With RPBE, we obtain for α′-Ag₃In(111) (#221) (remark: relaxed again to a volume 8% larger than its try's) a H adsorption energy (RPBE) of 0.30 eV. With RPBE, we obtain for Ni₃Pt₄Zn(114) (#139) a H adsorption energy (RPBE) of -0.38 eV, a S adsorption energy (RPBE) of -1.49 eV and a DFT-RPBE ΔΔE_ads(H − S) of 1.11 eV.